[r²SCAN, with a core hole] holmium magnesium silicide (Ho2MgSi2) [P4/mbm, no. 127], element: Mg: mean Mg 2p3/2 binding energy with a core hole = 49.19 eV, range of the Mg 2p3/2 binding energies over the sites = 0.00 eV